DFT results

| Crystal | System | Theory | Remark | log10[k(250 °C)/s⁻¹] for the adsorbed precursor state reacting |
|---|---|---|---|---|
| bare Mo(110) | reaction Mo(MeCp)(CO)2(NO) → O* + C8H7MoNO2* (Mo(MeCp)(CO)2(NO) = dicarbonyl(methylcyclopentadienyl)(nitrosyl)molybdenum) at a full inhibitor layer of acetylacetone (enol) (bound by Hacac → C5H7O2* + ½ H2; 3.3 per nm²), less one molecule per cell,, 1.54 nm² cell, gas at 10 Pa | transition-state theory on optB88-vdW//r2SCAN+rVV10 | not checked against measurements; a spectator ligand has slipped on or left its metal; from a constrained structure, not a true saddle; with estimated vibrations | 11.4 |